Relaxed structures from a DFT study of these cases:
- a Se vacancy with added 2 F near the interface of amorphous Al2O3 on monolayer WSe2
- a Se vacancy near the interface of amorphous Al2O3 on monolayer WSe2

They can include metastable forms and reference structures, such as a clean host or a free molecule. Learned potentials proposed many of the starting structures, and made any amorphous part.

A periodic cell (Al64F2H8O100Se31W16, charge -2), relaxed in HSE06+D3(BJ):
221
Lattice="13.1978 0 0 0 11.4296 0 0 0 19.3007" pbc="T T T"
Se 10.409 0.95 1.363
Se 3.777 0.942 1.532
Se 7.113 0.94 1.476
Se 2.135 3.803 1.518
Se 5.432 3.807 1.501
Se 8.759 3.829 1.482
Se 12.015 3.849 1.538
Se 0.48 6.676 1.521
Se 3.784 6.657 1.505
Se 7.098 6.67 1.486
Se 10.392 6.721 1.528
Se 2.142 9.533 1.525
Se 5.434 9.533 1.496
Se 8.744 9.57 1.474
Se 12.053 9.574 1.512
Se 0.491 0.891 1.56
W 8.841 0.079 3.08
W 11.932 0.066 3.134
W 10.375 2.755 3.076
W 7.116 2.855 3.122
W 8.751 5.731 3.149
W 7.095 8.587 3.128
W 5.461 0.004 3.157
W 0.474 2.845 3.158
W 3.789 2.855 3.172
W 2.132 5.71 3.166
W 5.453 5.717 3.15
W 12.022 5.746 3.179
W 0.496 8.578 3.169
W 3.794 8.563 3.154
W 10.389 8.626 3.155
W 2.147 11.413 3.208
Se 0.405 0.954 4.809
Se 3.818 0.957 4.836
Se 7.196 0.966 4.775
Se 2.121 3.8 4.822
Se 5.472 3.803 4.798
Se 8.78 3.757 4.759
Se 11.98 3.756 4.768
Se 0.479 6.665 4.827
Se 3.799 6.653 4.805
Se 7.107 6.684 4.8
Se 10.373 6.714 4.821
Se 2.152 9.494 4.833
Se 5.452 9.523 4.792
Se 8.752 9.617 4.754
Se 12.021 9.586 4.79
F 10.489 0.246 5.808
F 10.4 2.68 6.788
H 1.515 8.152 7.124
Al 10.605 1.088 7.252
H 1.603 0.196 7.476
H 7.41 8.67 7.571
H 9.5 6.368 7.672
O 6.802 9.395 7.768
O 9.405 9.757 7.768
O 12.251 0.786 7.875
O 1.447 10.761 7.894
O 1.472 2.111 7.996
O 9.51 5.474 8.017
O 1.402 7.798 8.013
O 4.247 7.435 8.136
O 7.048 3.244 8.223
O 6.874 5.92 8.187
O 12.024 6.316 8.157
O 12.188 9.141 8.22
O 9.206 0.84 8.256
O 4.338 1.86 8.448
Al 8.12 10.748 8.405
O 6.774 0.517 8.482
Al 13.049 2.238 8.604
O 12.104 3.611 8.637
O 4.367 4.655 8.568
Al 5.29 8.872 8.552
Al 5.394 3.249 8.727
Al 8.006 4.745 8.745
Al 12.902 7.613 8.695
O 4.267 10.297 8.656
Al 12.931 10.712 8.715
Al 11.125 4.983 8.755
Al 5.395 6.227 8.922
Al 8.144 2.026 8.955
Al 10.585 9.537 8.973
Al 5.148 0.375 9.054
Al 2.753 7.347 9.058
Al 2.688 1.974 9.157
O 9.29 3.449 9.313
Al 2.438 10.305 9.394
O 2.283 5.866 9.84
O 5.949 7.914 9.845
O 11.499 10.852 9.88
O 10.031 8.268 10.023
O 2.761 0.462 10.113
O 0.775 10.031 10.06
Al 3.56 4.638 10.2
O 2.96 8.673 10.228
O 8.383 10.405 10.187
O 0.016 1.677 10.335
O 2.511 3.186 10.467
O 5.437 3.259 10.534
O 0.081 7.409 10.466
O 10.71 5.411 10.589
O 7.846 1.693 10.666
O 7.744 4.846 10.681
O 4.951 5.788 10.664
O 5.169 0.567 10.797
Al 9.375 4.135 10.921
Al 0.985 5.962 11.126
Al 11.964 0.62 11.182
Al 8.669 8.907 11.163
O 0.085 4.42 11.338
Al 10.777 7.214 11.328
Al 0 9.223 11.434
Al 8.628 0.229 11.459
Al 6.261 1.771 11.526
Al 5.847 7.631 11.539
Al 0.918 2.758 11.558
Al 6.125 4.652 11.553
Al 3.586 0.564 11.729
O 10.278 0.883 11.755
O 9.119 7.351 11.974
Al 3.062 8.651 12.012
O 11.582 8.743 11.987
O 6.985 8.88 12.044
O 10.387 3.438 12.179
Al 11.712 4.647 12.197
O 12.707 10.811 12.32
O 2.063 6.121 12.454
O 3.67 10.316 12.452
O 7.147 0.383 12.581
O 1.912 0.944 12.61
O 6.512 6.281 12.618
O 4.44 7.728 12.619
O 1.378 8.816 12.557
O 9.148 10.016 12.562
O 12.572 1.818 12.728
O 6.658 3.232 12.675
O 11.671 6.365 12.691
O 4.32 1.844 12.85
O 4.547 4.696 13.043
O 1.818 3.394 13.095
Al 8.163 6.711 13.226
Al 10.88 9.923 13.19
Al 10.628 1.865 13.29
Al 0.359 0.474 13.517
O 8.809 5.192 13.622
Al 7.481 9.633 13.606
Al 2.666 5.049 13.706
Al 5.047 6.371 13.776
Al 2.768 1.915 13.93
O 8.763 2.182 13.87
Al 5.226 3.147 13.929
Al 7.968 3.752 13.917
O 12.2 4.199 13.855
O 10.855 0.012 14.135
Al 7.547 0.967 14.167
Al 3.99 10.352 14.179
Al 11.814 7.023 14.309
Al 1.22 8.94 14.289
Al 0.489 3.499 14.383
O 7.939 8.036 14.378
O 10.972 8.618 14.491
O 5.611 9.938 14.661
O 0.542 10.508 14.748
O 3.604 6.147 14.817
O 7.975 10.846 14.833
O 3.361 0.42 14.911
O 0.978 1.823 14.897
O 6.532 4.189 14.902
O 0.239 7.622 14.939
O 2.917 9.066 14.858
O 6.157 1.715 14.952
O 11.017 2.261 15.049
O 3.693 3.156 14.978
O 1.424 4.873 15.016
Al 11.235 4.018 15.371
O 5.904 6.875 15.414
O 11.174 5.906 15.536
Al 10.681 0.593 15.803
O 9.511 4.121 16.069
Al 7.608 7.587 16.096
Al 10.601 8.879 16.216
O 12.857 3.574 16.254
Al 4.459 6.39 16.314
Al 5.811 10.111 16.421
O 9.023 1.141 16.509
O 12.294 0.465 16.594
Al 6.666 4.642 16.574
O 9.439 7.645 16.596
O 9.962 10.414 16.615
Al 0.252 10.529 16.566
Al 8.277 10.863 16.584
Al 3.258 0.493 16.674
Al 6.131 1.717 16.718
Al 0.314 1.811 16.668
Al 3.681 3.454 16.726
Al 0.945 4.784 16.697
Al 9.698 5.873 16.701
Al 3.083 8.929 16.664
Al 0.238 7.767 16.759
O 7.21 9.164 16.847
O 7.797 5.927 16.892
O 12.209 9.023 16.941
O 4.893 4.77 17.009
O 1.399 9.124 17.018
O 4.109 10.357 16.991
O 6.639 0.105 17.123
O 1.555 0.471 17.112
Al 9.026 2.766 17.093
O 4.381 1.842 17.186
O 7.201 3.05 17.288
O 3.834 7.579 17.328
O 2.096 3.633 17.357
O 0.464 6.24 17.458
O 10.544 5.448 18.194
O 10.309 2.833 18.281
H 11.442 5.785 18.25
O 12.832 2.178 18.39
H 11.833 2.374 18.355
H 10.485 3.799 18.406
H 0.042 2.878 18.911

A periodic cell (Al64F2H8O100Se31W16, charge -2), relaxed in HSE06+D3(BJ):
221
Lattice="13.1978 0 0 0 11.4296 0 0 0 19.3007" pbc="T T T"
Se 10.271 0.79 1.407
Se 6.97 0.77 1.524
Se 8.624 3.658 1.524
Se 6.963 6.499 1.541
Se 8.606 9.401 1.533
Se 0.319 0.718 1.62
Se 3.641 0.771 1.576
Se 1.992 3.628 1.565
Se 5.296 3.637 1.55
Se 11.874 3.678 1.59
Se 0.341 6.503 1.56
Se 3.649 6.488 1.553
Se 10.248 6.546 1.581
Se 2.009 9.36 1.57
Se 5.301 9.36 1.552
Se 11.913 9.419 1.582
W 10.226 2.589 3.123
W 8.697 11.355 3.127
W 0.332 2.677 3.211
W 3.651 2.682 3.218
W 6.983 2.685 3.171
W 1.993 5.539 3.209
W 5.314 5.546 3.201
W 8.612 5.551 3.205
W 11.887 5.577 3.224
W 0.369 8.397 3.215
W 3.659 8.392 3.206
W 6.958 8.413 3.186
W 10.251 8.45 3.207
W 2.01 11.24 3.248
W 5.323 11.262 3.21
W 11.768 11.335 3.221
Se 7.055 0.802 4.828
Se 5.335 3.63 4.844
Se 8.65 3.572 4.825
Se 11.836 3.592 4.818
Se 11.898 9.39 4.842
Se 8.618 9.45 4.804
Se 0.283 0.783 4.859
Se 3.676 0.786 4.882
Se 1.984 3.632 4.867
Se 0.345 6.487 4.877
Se 3.658 6.479 4.854
Se 6.968 6.507 4.853
Se 10.238 6.539 4.865
Se 2.015 9.327 4.875
Se 5.318 9.352 4.851
F 10.474 0.193 5.601
F 10.474 2.371 6.815
Al 10.477 0.705 7.247
H 1.476 8.307 7.178
H 1.616 0.138 7.442
H 9.592 6.311 7.501
H 7.466 8.429 7.739
O 9.7 10.261 7.724
O 6.992 9.269 7.815
O 12.21 0.668 7.859
O 1.472 10.709 7.877
O 1.417 2.051 7.951
O 9.513 5.492 7.989
O 1.389 7.787 7.988
O 4.277 7.476 8.103
O 6.904 6.092 8.186
O 6.605 0.305 8.329
O 9.083 1.01 8.309
O 7.153 3.358 8.327
O 11.983 6.276 8.264
O 12.214 9.132 8.27
O 4.335 1.904 8.425
Al 8.113 10.868 8.408
Al 12.967 2.184 8.531
O 4.441 4.672 8.515
Al 5.361 8.918 8.507
O 12.084 3.595 8.642
O 4.229 10.263 8.629
Al 5.455 3.248 8.725
Al 12.897 7.58 8.706
Al 12.984 10.7 8.73
Al 8.009 4.936 8.821
Al 11.053 4.923 8.852
Al 5.397 6.277 8.919
Al 5.074 0.367 9.024
Al 2.775 7.379 9.009
Al 10.65 9.637 9.02
Al 2.66 1.987 9.095
Al 8.4 2.338 9.1
Al 2.473 10.299 9.386
O 9.412 3.721 9.534
O 2.28 5.889 9.77
O 5.908 7.976 9.867
O 11.575 10.867 9.949
O 10.01 8.335 9.963
O 2.8 0.481 10.067
Al 3.556 4.655 10.103
O 0.826 10.081 10.087
O 2.949 8.661 10.228
O 8.448 10.466 10.159
O 0.033 1.707 10.305
O 2.499 3.217 10.391
O 5.43 3.282 10.527
O 0.089 7.454 10.483
O 7.845 1.739 10.641
O 4.896 5.811 10.636
O 7.663 4.998 10.671
O 10.731 5.546 10.678
O 5.185 0.579 10.77
Al 1.03 6.021 11.095
Al 8.71 8.98 11.146
Al 12.014 0.677 11.193
Al 9.321 4.449 11.216
O 0.128 4.49 11.318
Al 10.843 7.3 11.311
Al 8.663 0.3 11.438
Al 0.025 9.279 11.436
Al 6.254 1.8 11.499
Al 0.929 2.824 11.496
Al 6.058 4.704 11.549
Al 5.854 7.737 11.553
Al 3.609 0.579 11.701
O 10.319 0.943 11.739
O 9.179 7.44 11.958
Al 3.054 8.647 12.005
O 11.59 8.826 11.951
O 7.036 8.941 12.035
O 10.499 3.492 12.182
Al 11.781 4.733 12.201
O 2.127 6.198 12.413
O 3.69 10.327 12.425
O 12.731 10.859 12.356
O 7.18 0.43 12.559
O 1.972 0.959 12.605
O 6.672 3.263 12.642
O 6.507 6.366 12.602
O 4.461 7.791 12.642
O 1.385 8.859 12.574
O 9.188 10.08 12.553
O 12.648 1.879 12.718
O 11.738 6.459 12.71
O 4.373 1.874 12.818
O 1.875 3.44 13.044
O 4.603 4.747 13.029
O 8.803 5.115 13.13
Al 8.174 6.748 13.128
Al 10.936 10.016 13.174
Al 10.678 1.946 13.264
Al 0.421 0.529 13.517
Al 7.554 9.668 13.593
Al 2.714 5.105 13.665
O 8.812 2.223 13.822
Al 8.001 3.767 13.845
Al 5.083 6.438 13.778
Al 2.828 1.952 13.899
Al 5.275 3.186 13.899
O 12.28 4.282 13.852
O 10.89 0.096 14.127
Al 7.6 1.008 14.141
Al 4.037 10.378 14.147
Al 0.557 3.542 14.341
Al 11.878 7.117 14.313
O 8.001 8.025 14.347
Al 1.264 9.008 14.303
O 11.043 8.716 14.487
O 5.662 9.978 14.636
O 6.635 4.303 14.843
O 3.645 6.189 14.804
O 0.599 10.577 14.761
O 8.024 10.885 14.815
O 3.431 0.458 14.89
O 6.228 1.801 14.929
O 1.052 1.884 14.883
O 3.755 3.194 14.948
O 2.963 9.114 14.864
O 11.063 2.343 15.031
O 1.487 4.913 14.985
O 0.294 7.69 14.961
Al 11.309 4.089 15.353
O 5.939 6.939 15.419
O 11.204 5.98 15.502
Al 10.742 0.68 15.791
O 9.525 4.218 15.954
Al 7.661 7.651 16.082
O 12.909 3.635 16.249
Al 10.662 8.968 16.214
Al 4.49 6.44 16.306
O 9.054 1.218 16.443
Al 5.866 10.171 16.392
Al 6.721 4.719 16.531
O 12.36 0.555 16.585
O 9.498 7.728 16.581
O 10.021 10.501 16.619
Al 0.312 10.608 16.575
Al 8.334 10.935 16.563
Al 3.325 0.538 16.652
Al 6.19 1.783 16.697
Al 0.402 1.891 16.665
Al 3.734 3.498 16.695
Al 1.002 4.841 16.668
Al 9.757 5.955 16.683
Al 3.134 8.983 16.669
Al 0.296 7.841 16.778
O 7.267 9.227 16.819
O 7.86 5.998 16.866
Al 9.073 2.85 17.01
O 4.949 4.814 16.969
O 12.265 9.098 16.952
O 1.454 9.199 17.034
O 4.173 10.404 16.984
O 6.693 0.169 17.093
O 1.625 0.535 17.102
O 4.441 1.893 17.163
O 7.254 3.129 17.24
O 2.146 3.671 17.319
O 3.854 7.614 17.329
O 0.522 6.295 17.439
O 10.609 5.494 18.149
O 10.341 2.887 18.208
H 11.506 5.825 18.221
O 12.948 2.236 18.404
H 11.963 2.433 18.379
H 10.527 3.841 18.375
H 0.176 2.893 18.966

A periodic cell (Al64F2H8O100Se31W16, charge -3, net moment 1 μB), relaxed in HSE06+D3(BJ):
221
Lattice="13.1978 0 0 0 11.4296 0 0 0 19.3007" pbc="T T T"
Se 10.599 0.991 1.347
Se 7.272 1.019 1.433
Se 12.223 9.582 1.443
Se 0.719 0.992 1.491
Se 3.957 1.019 1.495
Se 2.29 3.878 1.496
Se 5.581 3.886 1.463
Se 8.903 3.902 1.458
Se 12.159 3.896 1.538
Se 0.645 6.725 1.506
Se 3.945 6.725 1.477
Se 7.265 6.736 1.452
Se 10.561 6.781 1.516
Se 2.308 9.598 1.484
Se 5.6 9.606 1.457
Se 8.913 9.649 1.457
W 12.196 0.085 3.039
W 5.633 0.081 3.119
W 8.978 0.212 3.057
W 10.459 2.796 3.062
W 0.645 2.905 3.14
W 3.95 2.93 3.141
W 7.252 2.933 3.088
W 2.303 5.777 3.147
W 5.615 5.79 3.119
W 8.907 5.795 3.124
W 0.662 8.643 3.131
W 3.959 8.638 3.115
W 7.253 8.653 3.087
W 10.559 8.69 3.127
W 2.323 0.059 3.16
W 12.184 5.803 3.166
Se 8.903 3.825 4.748
Se 12.109 3.791 4.738
Se 5.618 9.597 4.749
Se 8.901 9.702 4.7
Se 12.196 9.662 4.75
Se 0.584 1.003 4.773
Se 3.987 1.024 4.796
Se 7.345 1.059 4.762
Se 2.285 3.866 4.8
Se 5.622 3.881 4.769
Se 0.651 6.741 4.802
Se 3.969 6.734 4.775
Se 7.267 6.759 4.769
Se 10.531 6.781 4.796
Se 2.319 9.573 4.789
F 10.531 0.181 5.873
F 10.425 2.674 6.796
H 1.414 7.599 7.051
Al 10.597 1.084 7.265
H 1.593 0.074 7.356
H 7.373 8.691 7.536
H 9.465 6.336 7.632
O 6.761 9.399 7.773
O 9.356 9.73 7.795
O 12.238 0.782 7.909
O 1.415 10.728 7.904
O 1.439 2.167 8.026
O 9.472 5.459 8.02
O 1.357 7.706 8.012
O 7.01 3.233 8.238
O 6.838 5.908 8.199
O 11.982 6.297 8.18
O 4.206 7.419 8.151
O 12.152 9.118 8.241
O 9.182 0.833 8.262
Al 8.087 10.74 8.41
O 6.745 0.517 8.499
O 4.302 1.85 8.464
Al 5.254 8.86 8.549
Al 13.021 2.238 8.629
O 4.332 4.649 8.587
Al 5.355 3.241 8.728
O 12.054 3.594 8.707
Al 7.97 4.733 8.746
Al 12.865 7.591 8.712
O 4.236 10.287 8.671
Al 12.9 10.695 8.714
Al 11.077 4.966 8.767
Al 5.359 6.217 8.927
Al 8.107 2.01 8.96
Al 10.551 9.518 8.981
Al 5.117 0.366 9.063
Al 2.712 7.311 9.073
Al 2.65 1.964 9.171
O 9.25 3.44 9.32
Al 2.408 10.291 9.39
O 5.916 7.912 9.847
O 2.277 5.839 9.896
O 11.466 10.833 9.891
O 9.987 8.26 10.042
O 2.722 0.446 10.12
O 0.743 10.014 10.06
Al 3.558 4.604 10.239
O 2.913 8.654 10.229
O 8.329 10.4 10.2
O 13.187 1.665 10.363
O 2.491 3.162 10.503
O 5.381 3.267 10.546
O 0.053 7.396 10.483
O 10.662 5.403 10.604
O 7.805 1.692 10.678
O 7.709 4.836 10.692
O 4.937 5.792 10.678
O 5.128 0.566 10.807
Al 9.336 4.12 10.931
Al 0.955 5.95 11.149
Al 11.928 0.605 11.188
Al 8.617 8.897 11.167
Al 10.728 7.203 11.342
O 0.051 4.409 11.356
Al 13.157 9.216 11.437
Al 8.583 0.222 11.469
Al 6.221 1.763 11.541
Al 5.796 7.604 11.537
Al 0.891 2.75 11.569
Al 6.103 4.647 11.562
Al 3.542 0.557 11.737
O 10.238 0.866 11.76
O 9.07 7.343 11.986
Al 3.016 8.642 12.015
O 11.543 8.731 12.001
O 6.933 8.859 12.053
O 10.351 3.42 12.183
Al 11.672 4.634 12.204
O 12.675 10.801 12.322
O 1.998 6.126 12.499
O 3.629 10.305 12.458
O 7.102 0.377 12.591
O 1.871 0.934 12.623
O 6.466 6.265 12.635
O 4.391 7.713 12.622
O 1.337 8.813 12.564
O 9.097 10 12.571
O 6.612 3.226 12.685
O 11.622 6.353 12.703
O 12.521 1.801 12.752
O 4.277 1.833 12.862
O 4.49 4.687 13.049
O 1.772 3.383 13.112
Al 8.116 6.697 13.234
Al 10.826 9.903 13.201
Al 10.59 1.85 13.293
Al 0.316 0.46 13.528
O 8.764 5.176 13.614
Al 7.43 9.613 13.613
Al 2.612 5.038 13.728
Al 4.993 6.361 13.784
Al 2.723 1.903 13.945
O 8.717 2.169 13.867
Al 5.179 3.139 13.936
Al 7.928 3.739 13.939
O 12.152 4.187 13.865
O 10.806 11.422 14.14
Al 7.508 0.952 14.181
Al 3.941 10.337 14.188
Al 11.764 7.007 14.32
Al 1.173 8.922 14.297
Al 0.438 3.481 14.399
O 7.89 8.019 14.388
O 10.917 8.6 14.501
O 5.561 9.921 14.669
O 3.554 6.135 14.83
O 0.496 10.491 14.755
O 7.925 10.824 14.838
O 3.317 0.406 14.921
O 0.938 1.809 14.911
O 6.482 4.181 14.91
O 0.187 7.607 14.945
O 2.869 9.052 14.867
O 6.116 1.705 14.959
O 3.649 3.144 14.988
O 1.375 4.853 15.036
O 10.962 2.246 15.054
Al 11.182 4.001 15.379
O 5.849 6.868 15.42
O 11.117 5.889 15.542
Al 10.633 0.579 15.808
O 9.437 4.104 16.047
Al 7.554 7.572 16.104
Al 10.549 8.863 16.227
O 12.8 3.557 16.258
Al 4.409 6.377 16.324
Al 5.759 10.092 16.431
O 8.96 1.124 16.491
O 12.25 0.452 16.588
Al 6.61 4.624 16.587
O 9.386 7.629 16.602
O 9.913 10.401 16.62
Al 0.204 10.515 16.575
Al 8.225 10.844 16.592
Al 3.21 0.475 16.687
Al 6.081 1.698 16.726
Al 0.277 1.8 16.692
Al 3.626 3.433 16.737
Al 0.887 4.758 16.715
Al 9.636 5.854 16.7
Al 3.031 8.915 16.676
Al 0.189 7.751 16.77
O 7.739 5.912 16.89
O 12.159 9.006 16.942
O 7.162 9.148 16.852
O 4.836 4.753 17.015
O 1.348 9.108 17.021
O 4.06 10.34 16.998
O 6.587 0.087 17.125
O 1.507 0.446 17.118
Al 8.969 2.747 17.082
O 4.332 1.825 17.189
O 7.149 3.033 17.29
O 2.03 3.581 17.35
O 3.786 7.567 17.335
O 0.428 6.225 17.461
O 10.274 2.8 18.236
O 10.456 5.402 18.188
H 11.76 2.328 18.341
H 11.311 5.802 18.347
O 12.764 2.148 18.39
H 10.444 3.763 18.391
H 13.132 2.838 18.957

A periodic cell (Al64F2H8O100Se31W16, charge -4), relaxed in HSE06+D3(BJ):
221
Lattice="13.1978 0 0 0 11.4296 0 0 0 19.3007" pbc="T T T"
Se 10.664 0.928 1.301
Se 0.83 0.94 1.444
Se 7.317 0.979 1.397
Se 5.645 3.847 1.437
Se 8.97 3.843 1.448
Se 7.343 6.683 1.438
Se 12.311 9.545 1.435
Se 5.676 9.555 1.441
Se 8.987 9.604 1.441
Se 4.03 0.97 1.474
Se 2.369 3.843 1.464
Se 0.711 6.665 1.501
Se 4.019 6.678 1.466
Se 10.652 6.721 1.545
Se 2.385 9.537 1.471
Se 12.205 3.807 1.57
W 12.305 0.096 2.979
W 9.015 0.213 3.028
W 2.4 0.007 3.137
W 5.703 0.036 3.099
W 10.443 2.669 3.082
W 0.768 2.822 3.112
W 4.019 2.892 3.116
W 7.3 2.889 3.067
W 2.377 5.73 3.137
W 5.689 5.742 3.104
W 8.97 5.735 3.118
W 0.738 8.591 3.119
W 4.04 8.589 3.102
W 7.328 8.601 3.068
W 10.642 8.657 3.108
W 12.271 5.732 3.174
Se 12.178 3.675 4.709
Se 5.699 9.553 4.731
Se 8.975 9.679 4.665
Se 12.268 9.676 4.709
Se 0.664 0.95 4.766
Se 4.057 0.981 4.773
Se 7.396 1.024 4.756
Se 2.365 3.816 4.786
Se 5.682 3.835 4.753
Se 8.937 3.772 4.754
Se 0.727 6.692 4.803
Se 4.048 6.686 4.762
Se 7.338 6.713 4.757
Se 10.607 6.734 4.78
Se 2.398 9.523 4.771
F 10.492 0.183 5.946
F 10.366 2.712 6.879
H 1.309 7.502 7.036
H 1.616 11.324 7.175
Al 10.571 1.115 7.308
H 7.35 8.728 7.535
H 9.446 6.282 7.568
O 6.727 9.416 7.798
O 9.297 9.784 7.8
O 12.229 0.797 7.919
O 1.408 10.686 7.865
O 1.275 7.658 7.995
O 1.404 2.205 8.055
O 9.408 5.46 8.057
O 4.156 7.426 8.139
O 6.786 5.95 8.207
O 12.111 9.094 8.185
O 7.037 3.272 8.334
O 11.879 6.256 8.303
O 9.194 0.898 8.378
Al 8.055 10.805 8.448
O 6.712 0.533 8.489
O 4.288 1.862 8.476
Al 5.216 8.864 8.534
Al 12.992 2.26 8.649
O 4.313 4.642 8.592
Al 12.886 10.668 8.631
Al 12.792 7.565 8.721
O 4.198 10.293 8.664
Al 5.358 3.24 8.767
O 11.99 3.583 8.774
Al 7.917 4.815 8.839
Al 10.953 4.913 8.883
Al 5.303 6.228 8.936
Al 10.52 9.507 8.93
Al 2.655 7.325 9.04
Al 5.101 0.369 9.051
Al 8.192 2.132 9.087
Al 2.632 1.97 9.168
Al 2.391 10.303 9.372
O 9.251 3.58 9.528
O 11.443 10.8 9.829
O 2.209 5.863 9.877
O 5.839 7.926 9.857
O 0.71 10.035 10.009
O 2.696 0.452 10.123
O 9.99 8.305 10.062
Al 3.489 4.626 10.209
O 2.853 8.652 10.215
O 8.302 10.431 10.233
O 13.117 1.708 10.406
O 2.445 3.183 10.479
O 13.163 7.447 10.511
O 5.343 3.263 10.577
O 7.768 1.7 10.74
O 7.591 4.948 10.706
O 10.616 5.483 10.718
O 4.854 5.804 10.687
O 5.12 0.541 10.797
Al 11.882 0.559 11.066
Al 9.227 4.318 11.19
Al 0.914 6.017 11.155
Al 8.607 8.934 11.18
O 0.036 4.476 11.378
Al 10.778 7.292 11.365
Al 13.144 9.328 11.447
Al 8.555 0.245 11.507
Al 5.749 7.612 11.54
Al 6.153 1.761 11.594
Al 0.853 2.818 11.559
Al 6.008 4.657 11.603
Al 3.554 0.528 11.735
O 10.268 0.872 11.761
O 9.116 7.422 12.03
Al 2.978 8.621 12.003
O 6.919 8.841 12.055
O 11.537 8.869 12.059
O 10.422 3.412 12.189
Al 11.661 4.707 12.228
O 12.77 10.973 12.243
O 3.656 10.265 12.436
O 1.999 6.181 12.481
O 7.068 0.359 12.635
O 6.417 6.294 12.65
O 4.355 7.719 12.638
O 1.308 8.859 12.563
O 9.045 10.034 12.602
O 1.986 0.873 12.679
O 6.615 3.237 12.7
O 11.659 6.448 12.723
O 4.365 1.818 12.847
O 12.778 2.039 12.931
O 1.852 3.378 13.047
O 4.508 4.694 13.047
O 8.734 5.074 13.192
Al 8.085 6.694 13.159
Al 10.552 1.895 13.28
Al 10.715 9.897 13.291
Al 0.413 0.501 13.519
Al 7.359 9.604 13.629
Al 2.564 5.03 13.694
O 8.722 2.153 13.806
Al 4.951 6.376 13.797
Al 5.219 3.154 13.941
O 12.138 4.318 13.897
Al 2.784 1.904 13.953
Al 7.963 3.737 13.955
O 10.817 0.018 14.138
Al 7.531 0.94 14.213
Al 0.37 3.355 14.233
Al 3.953 10.311 14.166
Al 1.164 8.942 14.302
Al 11.756 7.032 14.359
O 7.868 7.964 14.381
O 10.867 8.61 14.56
O 5.58 9.891 14.649
O 0.499 10.516 14.741
O 3.502 6.107 14.825
O 3.403 0.39 14.929
O 6.526 4.244 14.894
O 2.869 9.049 14.864
O 7.923 10.791 14.85
O 6.162 1.745 14.982
O 1.077 1.823 14.954
O 10.949 2.284 15.014
O 3.707 3.13 14.981
O 1.326 4.756 14.952
O 0.172 7.636 14.954
Al 11.192 4.029 15.383
O 5.779 6.894 15.431
O 11.044 5.922 15.55
Al 10.675 0.63 15.808
O 9.333 4.133 15.875
Al 7.512 7.588 16.104
O 12.741 3.547 16.268
Al 4.345 6.364 16.324
Al 10.539 8.883 16.299
O 8.922 1.153 16.384
Al 5.768 10.1 16.421
O 12.305 0.523 16.566
Al 6.57 4.637 16.587
Al 0.849 4.72 16.623
Al 0.229 10.564 16.572
Al 8.237 10.864 16.594
Al 3.24 0.451 16.688
Al 6.083 1.708 16.744
Al 0.411 1.879 16.728
Al 3.594 3.394 16.721
Al 9.572 5.883 16.678
O 9.349 7.661 16.65
Al 3.027 8.91 16.681
O 9.933 10.451 16.654
Al 0.204 7.762 16.787
O 7.691 5.936 16.854
O 7.155 9.156 16.854
Al 8.942 2.778 16.991
O 4.789 4.735 17.001
O 12.161 9.01 16.97
O 1.347 9.134 17.006
O 4.083 10.314 16.999
O 6.593 0.094 17.12
O 1.551 0.425 17.132
O 4.337 1.815 17.2
O 1.944 3.439 17.246
O 7.138 3.06 17.282
O 3.735 7.544 17.348
O 0.55 6.219 17.379
O 10.287 2.76 18.078
O 10.305 5.301 18.131
H 11.83 2.276 18.3
H 10.435 3.704 18.332
O 12.822 2.15 18.409
H 10.541 5.906 18.838
H 13.102 2.857 19.01
